First-principles data

- NH$_2$/NH-terminated β-Si$_3$N$_4$(0001) (6.0 NH$_2$ nm⁻², 6.0 NH nm⁻²), band of the torsion of CH3 bonded to N (mixed with the rock of CH3 bonded to N; the higher in wavenumber of 2 such; 2 modes per cell) at the reacting site after the step N-H* + HfCp(NMe2)3 → N-Hf(C5H5)(NMe2)2* + HNMe2, lateral cell size 1.5 nm²: r2SCAN+rVV10 (remark: such values missed their lab check in r2SCAN+rVV10; the product may have lower forms; less sure, as it couples to atoms that were held) harmonic wavenumber (intensity-weighted mean) 362 cm-1, harmonic wavenumber with D in place of H 304 cm-1
- *AlCl₂I → *AlClI + *Cl on the Al/Ir-terminated IrAl(110) facet: r2SCAN+rVV10//rev-vdW-DF2 (remark: this method puts whole depositions too far uphill) reaction energy (each species adsorbed separately) 0.38 eV
- RuAl (ruthenium monoaluminide) [Pm$\bar{3}$m, cubic], free-standing 0.48 nm diameter [100] nanowire, 4 atoms per unit cell, composition Al$_2$Ru$_2$, T = 300 K, transport along the wire axis: RPBE on rescaled r2SCAN geometries (remark: not checked against measurements) ballistic conductance 3.90 G₀, ballistic conductance per cross-sectional area 1.66 ×10¹⁵ S/m², ratio to the bulk's ballistic conductance per area 1.34, ratio to the bulk's conductivity (at the same constant relaxation time) 1.11
- acid hydrolysis of the Si–N bond in the silicon nitride cluster model Si(OH)$_3$-NH$_2$ by H$_3$O⁺ in aqueous solution, microsolvated by 4 extra waters, 1 mol/L etchant, associative route: ωB97M-V/C-PCM//B3LYP-D4 (remark: this method missed its lab check; ωB97M-V's Si-N barriers are far below those from measured etch rates) Gibbs energy barrier at 25 °C (largest rise from the reactants or any minimum reached first) 27.8 kJ/mol, log10 of the Eyring rate per bond in s⁻¹ (25 °C, 1 mol/L of etchant) 7.9
- an O vacancy near the interface of amorphous Hf0.5Zr0.5O2 on amorphous SiO2, 0.3 Å into the amorphous Hf0.5Zr0.5O2 from interface 1, total charge +1, reaction: H in the O vacancy → the vacancy + H on a nearby anion: HISS + transition-state theory with a kT/h prefactor (remark: one path at one site in one model; an end point may not be fully relaxed; not checked against measurements) log10 of the zero-point-corrected forward rate per second (at 125 °C) -15.8, log10 of the zero-point-corrected forward rate per second (at 400 °C) -3.8
- clean Si(100)-p(2×2) with buckled dimers, surface Si atom (bonded to 3 Si, and to Al of the adsorbate; 0.1 Å below the adsorbate-free surface's top heavy atom; one of 2 alike) beside reacted AlEt3 (split into C4H10Al (on Si) and C2H5 (on Si)), adsorption density 0.85 nm⁻²: PBEsol ΔSCF on r2SCAN+rVV10 geometries (remark: its lab check passed, but had no case like this; other products may be lower) core-level Si 2p3/2 binding energy (from the vacuum level of the adsorbate-free surface, calibrated to one measured line) 103.82 eV, core-level Si 2p3/2 binding-energy shift (relative to the substrate's own line) -0.52 eV
- gaseous BOCl2, name: dichlorooxoboron: ωB97X-D3(BJ) Hirshfeld charge on the B atom 0.20 e, Hirshfeld charge on the O atom -0.12 e, Hirshfeld charge on each Cl atom -0.04 e, Hirshfeld spin population on the B atom 0.02, Hirshfeld spin population on the O atom 0.85, Hirshfeld spin population on each Cl atom 0.06
- hexagonal gallium mononitride, Sn$_{\mathrm{Ga}}$-V$_{\mathrm{Ga}}$, N↑ − N↓ equivalent to 3 μB at q = +1 and 2 μB at q = 0: HISS (remark: the spin is unsure; such values missed their lab check) relaxation energy (charge +1, from the geometry of charge 0) 0.73 eV, Huang Rhys factor (charge +1, from the geometry of charge 0) 18, effective phonon energy (charge +1, along the +1/0 configuration coordinate) 35 meV, relaxation energy (charge 0, from the geometry of charge +1) 0.75 eV, Huang Rhys factor (charge 0, from the geometry of charge +1) 18, effective phonon energy (charge 0, along the +1/0 configuration coordinate) 36 meV
- clean W(110) single-crystal surface, ordered monolayer of the alkyne C6H10 (R-C≡CH → RCC* + ½ H2, R = butyl), Γ = 4.04 molecules nm⁻², 2/cell: BEEF-vdW on rev-vdW-DF2 geometries (remark: not checked against measurements) reaction energy per molecule (from the uncoated surface and the gas, negative if favourable) -3.49 eV, work function of the uncoated surface 5.07 eV
- Mg-doped m-HfO$_2$ (P21/c), 3.12 cat% Mg, with 1.56% compensating O vacancies, film constrained in plane to the (001) net of the polar phase, biaxially strained by +1%, own lowest-energy orientation, alloy modeled by one Hf$_{31}$MgO$_{63}$ SQS: r2SCAN+rVV10 monoclinic angle 99.1 degrees, volume per cation site 34.37 Å³, mean in-plane stress (positive if tensile) 3.3 GPa
- OH-terminated amorphous Al$_2$O$_3$ (7.2 OH nm⁻²), reaction O-[C4H12NSi]* + MoCl5 → O-MoCl4* + [C4H12NSi]Cl at a full inhibitor layer of bis(dimethylamino)dimethylsilane (bound by SiMe2(NMe2)2 + H* → SiC4H12N* + C2H7N; 1.8 per nm²), less one molecule per cell,, lateral cell area: 1.11 nm²: r2SCAN+rVV10 (remark: an unconfirmed saddle; one patch of a glass that a learned potential made; other bonds change too; the slab has a lower form) reacting Si-Cl distance at the transition state 2.32 Å, reacting Mo-O distance at the transition state 1.81 Å, reacting Si-O distance at the transition state 1.84 Å, reacting Mo-Cl distance at the transition state 2.58 Å
- gaseous WCl4(OiPr), name: tetrachloro(isopropoxo)tungsten: ωB97M-V//ωB97X-D3(BJ) (remark: not checked against measurements) adiabatic ionization energy 8.08 eV
- surface monovacancy on the (10$\bar{1}$2) facet of hcp ruthenium, most stable termination, unreconstructed: PBEsol + transition-state theory with r2SCAN vibrations (remark: the same calculation in r2SCAN missed its lab check on pure metals' adatoms) log10 of the defect's own diffusion coefficient in cm²/s at 300 °C (across [010]) -21.3, log10 of the surface mass-transport diffusivity δD in cm³/s at 100 °C (across [010]) -51.9, log10 of the surface mass-transport diffusivity δD in cm³/s at 300 °C (across [010]) -36.6, log10 of the surface mass-transport diffusivity δD in cm³/s at 400 °C (across [010]) -32.4
- pristine rutile SnO$_2$(110), etch step CHF3(g) → CF2 (near the surface, with no covalent bond to it) + F (on 1 Sn) + H (on 1 O) (CHF3 breaking its C-F bond), periodic slab with a lateral area of 1.29 nm²: HSE06-D3(BJ)//r2SCAN+rVV10 (remark: not checked against measurements; sensitive to the slab's thickness; the product is barely a minimum) reaction energy (from the separated reactants to the product) 0.08 eV
- (101) surface of α-cristobalite SiO$_2$ with a single-silanol density of 4.9 nm⁻², C atom (in C9H24N3Zr; bonded to 3 H and N; 3.3 Å above the adsorbate-free surface's top heavy atom) of the adsorbed product of the step O-H* + Zr(NEtMe)4 → O-Zr(NEtMe)3* + HNEtMe, adsorption density 0.61 nm⁻²: PBEsol ΔSCF on r2SCAN+rVV10 geometries (remark: not checked against measurements; the product may have lower forms) core-level C 1s binding-energy shift (relative to C bonded to 3 H and N in gaseous Zr(NEtMe)4) 0.34 eV
- polar o-Hf$_{0.5}$Zr$_{0.5}$O$_2$ with 6.25% of the cations replaced by Al and 1.56% of the O sites left vacant as compensation, film constrained in plane to the (111) net of the polar phase, biaxially strained by +2%, own lowest-energy orientation, alloy modeled by one Hf$_{15}$Zr$_{15}$Al$_2$O$_{63}$ SQS: r2SCAN+rVV10 effective coordination number of O 3.2, mean bond length of O 2.117 Å
- gadolinium-doped tetragonal HfO$_2$ (space group P42/nmc) with Gd on 6.25% of its cation sites and compensating vacancies on 1.56% of its O sites, film constrained in plane to the (111) net of the polar phase, biaxially strained by -2%, own lowest-energy orientation, alloy modeled by one Hf$_{30}$Gd$_2$O$_{63}$ SQS: r2SCAN meta-GGA (remark: not checked against measurements; the tetragonal cell is distorted, and is tetragonal only on average; 4f levels left out) calculated band gap (counting any defect levels) 4.80 eV
- dipolar dissociation (DD) channel e⁻ + SiCl(NH$_2$) → Cl⁻ + [Si(NH$_2$)]⁺ + e⁻ (gas phase): ωB97M-V//ωB97X-D3(BJ) (remark: not checked against measurements) thermochemical threshold energy at 0 K 7.65 eV
- gas-phase dissociative electron capture by Zn(OAc)$_2$ to give OAc and the rearranged Zn(OAc)⁻ anion: PBE0-D3(BJ)//ωB97X-D3(BJ) (remark: not checked against measurements) thermochemical threshold energy at 0 K 2.48 eV
- polar o-Hf$_{0.5}$Zr$_{0.5}$O$_2$ with 6.25% of the cations replaced by Dy and 1.56% of the O sites left vacant as compensation, cell and ions relaxed to zero stress, single Hf$_{15}$Zr$_{15}$Dy$_2$O$_{63}$ SQS cell: HSE06 hybrid DFT mean static permittivity (at fixed strain) 22.8, static permittivity along the long axis a (at fixed strain) 19.7, static permittivity along b (at fixed strain) 24.0, static permittivity along the polar axis c (at fixed strain) 24.7
- Ga$_2$Se$_3$ (monolayer, structure type α-In$_2$Se$_3$), -2% equibiaxial strain, relaxation seeded with a polar structure, top/bottom metal coordination 6/4: HSE06 on r2SCAN+rVV10 geometries (remark: not checked against measurements) valence band maximum relative to the vacuum above (at 0.28 of the way from Γ to M) -6.449 eV, conduction band minimum relative to the vacuum above (at M) -4.619 eV
- H$_2$(a) → 2 H(a) over Rh(111) predosed with Cl to 4.0 atoms/nm², simulation cell of 1.01 nm² in the surface plane: rev-vdW-DF2 H-H distance in the transition state (breaking bond) 1.19 Å, magnitude of the transition state's imaginary frequency (rigid slab) 704 cm-1, net Bader charge on the adsorbate in the transition state 0.01 e
- free-standing HfO$_2$ slab (parent phase: polar orthorhombic Pca21, orientation: (101), cation layers: 4), polar c axis, bare surfaces: LDA on r2SCAN+rVV10 geometries (remark: not checked against measurements) energy of the crystal that it was cut from relative to the bulk monoclinic (P21/c) phase 48.6 meV per cation, vacuum level at the polarization's positive face minus that at its negative face -1.04 eV
- Cl-covered Si(001)-2×1, with one C atom just under the site, reaction SiCl2(g) + Cl* → SiCl3* (insertion in a surface bond) at a surface Si atom, 2.36 nm² slab cell: transition-state theory on ωB97M-V//r2SCAN+rVV10 (remark: not checked against measurements) log10 of the rate constant of crossing the barrier in s⁻¹ (from the adsorbed state, 800 °C) 9.3, log10 of the rate constant of crossing the barrier in s⁻¹ (from the adsorbed state, 1000 °C) 9.7
- ZnInGaO$_4$ (IGZO) [R3m, rhombohedral], point defect Ta$_{\mathrm{Ga}}$, orientationally averaged, ordered configuration, 1×10²⁰ cm⁻³ defects in the +2 charge state, without scattering by free carriers: r2SCAN + T-matrix and Boltzmann transport (remark: this method missed its lab check on dopants that give free carriers; the defect's scattering is probably a little low; the real, disordered material conducts heat much less well) lattice thermal conductivity at 300 K (with only the defect's force-constant change) 22.4 W/(m K)
- MIM capacitor with TiN(001) electrodes, amorphous HfO$_2$ and amorphous SiO$_2$ dielectrics and 1.7 added O per nm², O atom (bonded to 3 Hf at 2.05 to 2.25 Å; 2.8 Å from the defect's centre; 4.3 Å into the amorphous HfO2 from the electrode's outer plane) at N on O's site (2.0 Å into the amorphous HfO2 from the electrode's outer plane) in a stack: r2SCAN meta-GGA (remark: one small model of the interface) Bader charge of O (ground state) -1.33 e, gain of electrons on the atom with a core hole (in the bands within about 1 eV of the Fermi level) 0.00
- Mo(C$_6$H$_6$) on Mo(110) with 10.7 preadsorbed O atoms per nm², simulation cell of 1.12 nm² in the surface plane: RPBE//rev-vdW-DF2 (remark: the same calculation in rev-vdW-DF2 missed its lab check on clean surfaces; the layer has a lower arrangement that the search missed) formation energy (against Mo(s), CH4(g) and H2(g)) 7.45 eV
- F at the Σ5 (310)[001] symmetric tilt grain boundary in fcc Cu, one solute atom per 0.81 nm²: r2SCAN meta-GGA (remark: this method missed its lab check) segregation energy from a substitutional site in bulk Cu (negative if bound) (most stable site) -1.10 eV
- gas-phase reaction PH2Br → PH + HBr: r2SCAN-D4//PBE0-D3(BJ) (remark: not checked against measurements) reaction enthalpy at 298 K 223.7 kJ/mol
- Co(C$_2$H$_5$)Cl adsorbed on the Co (0001) facet: optB88-vdW//rev-vdW-DF2 (remark: the same calculation in rev-vdW-DF2 missed its lab check) formation energy (against Co(s), CH4(g), HCl(g) and H2(g)) 0.39 eV
- wurtzite GaN alloyed with Mg and Ti at 12.5% and 12.5% of the cation sites, respectively, stress-free, Ga$_{36}$Mg$_6$Ti$_6$N$_{48}$ SQS supercell, one configuration, monodomain: r2SCAN+rVV10 (remark: not checked against measurements) elastic constant C11 316 GPa, elastic constant C12 135 GPa, elastic constant C13 108 GPa, elastic constant C33 310 GPa, elastic constant C44 84 GPa
- an isolated pair of neutral Na and Lu atoms, lowest electronic state found, spin-unrestricted: scalar-relativistic r2SCAN expectation value of S² (1.2 Å apart) 1.01, expectation value of S² (1.3 Å apart) 1.01, expectation value of S² (1.4 Å apart) 2.09, expectation value of S² (1.5 Å apart) 2.06, expectation value of S² (1.6 Å apart) 2.07, expectation value of S² (1.8 Å apart) 2.08